Computed values

intermetallic Pt2Ni3Cu5 (No. 12), +1.5% uniaxial strain along [100]
functional: PET-OMat-S (machine-learned potential)
volume: 12.4 A^3/atom